Computed values

monoclinic Na3LaY2Se6 (space group C2/m) | r2SCAN+rVV10 | CBM effective mass: 0.56 m_e